First-principles data

## α-quartz SiO2 in P3221, F on O's site next to F on O's site, charge +1, spin 1/2, about C1 symmetry, nucleus: O with 2 Si at 1.58 to 1.64 Å, 3.38 Å from the atom with the most spin
DD-PBE0 on HSE06 geometries results
remark: this charge is never the stable one
isotropic ¹⁷O hyperfine coupling a: -56.6 MHz
axial ¹⁷O hyperfine coupling b (A∥ = a + 2b): -5.36 MHz
quadrupole coupling eQVzz/h of ¹⁷O: -6.24 MHz
net spin on the atom (in its Voronoi cell): 0.042 electrons